DFT results

the gas-phase reaction Zr(OMe)4(SMe2) → Zr(OMe)4 + Me2S | PBE0-D3(BJ) | Zr-S internuclear distance to the outgoing ligand in the undissociated reactant 2.930 Å | total Mayer-Wiberg bond order to the leaving ligand 0.24 | relaxed force constant of the bond that breaks 29 N/m | sum of Bader atomic charges over the leaving ligand in the reactant 0.06 e | unrelaxed electronic dissociation energy 69 kJ mol⁻¹